{"compound": "freestanding (210)-oriented antipolar Pbca HfO2 thin film with a thickness of 8 cation layers", "system": "indices for (a, b, c) = (10.0, 5.2, 5.0) Å, 3 H2O(ads) per 73 Å² on each side", "method": "one-shot HSE06 on r2SCAN+rVV10 orbitals and geometries", "remark": "not checked against measurements; sensitive to the arrangement of H", "Δ(E_vac − E_VBM) relative to the bare film (bulk VBM, mean of the two faces) [eV]": 0.36}
{"compound": "substrate-free Hf0.5Zr0.5O2 film 5 cation layers thick, cut parallel to the (111) plane of the monoclinic P21/c crystal", "system": "alternately stacked Hf and Zr planes, 1 × (3 O removed, 2 N put in their place) per side per 49 Å² cell", "method": "one-shot HSE06 on r2SCAN+rVV10 orbitals and geometries", "remark": "not checked against measurements", "Δ(E_vac − E_VBM) relative to the bare film (bulk VBM, mean of the two faces) [eV]": -0.64}
{"compound": "free-standing (010) slab of polar orthorhombic (Pca21) ZrO2 with 6 cation layers", "system": "polar c axis, coverage of 2 HF per 27 Å² on each face", "method": "one-shot HSE06 on r2SCAN+rVV10 orbitals and geometries", "remark": "not checked against measurements; the bare film is only metastable; sensitive to the arrangement of H", "Δ(E_vac − E_VBM) relative to the bare film (bulk VBM, mean of the two faces) [eV]": 0.26}